r²SCAN+rVV10 gives LaRhSi2 (Cmcm, #63) a calculated band gap of 0.00 eV. In experiments on it, the band gap is 0 eV (oC16 (CeNiSi2 type), a metal, no gap).
r²SCAN predicts that PrPt2H2 (P6/mmm, #191) (remark: 4f levels left out) has a calculated band gap of 0.00 eV.
r²SCAN+rVV10 gives PbS2 (I4/mcm, #140) a calculated band gap of 0.18 eV.
r²SCAN predicts that FeNiAl2 (Fm-3m) has a calculated band gap of 0.00 eV.